{"formula": "Si-doped Σ11(332)[1-10] symmetric tilt grain boundary in bcc W", "case": "solute coverage 1.06 atoms/nm²", "xc": "r²SCAN", "remark": "this method missed its lab check", "segregation energy at the most stable site, relative to the most stable site in bulk W (negative = bound) [eV]": -1.36}